Calculated properties

[TM] C10H18Br2N4S2Sn in P-1, at 3 GPa: calculated Eg^dir = 3.645 eV
[evGW@r²SCAN] Br1 O1 Tl1 in Pmmn, No. 59: calculated Eg^dir = 2.055 eV
[B3PW91] Cd1 F3 Na1 in R3c, No. 161, constrained to the NaHgF₃ lattice: calculated Eg^dir = 5.651 eV
[DD-PBE0] Mg3Al2P4 in C2/c, at 3 GPa: calculated Eg^dir = 2.017 eV, median optical transition energy = 5.169 eV